PBEsol+DMFT at 600 K with J = 0.95 eV and a fixed double counting, paramagnetic gives intermetallic Ta₂Mn₃Ru (#194) (j: 0.95, double counting: fixed, bands: pbesol, kelvin: 600) a paramagnetic DMFT band gap of 0.0 eV, a mass enhancement m*/m from DFT+DMFT of 3.40, a linear specific-heat coefficient γ (DMFT, per f.u.) of 85.2 mJ/(mol K²), a maximum persistent local magnetic moment along one axis in the paramagnetic state (DMFT) of 1.90 Bohr magnetons and a maximum DMFT instantaneous local moment √⟨m_z²⟩ of 2.77 Bohr magnetons.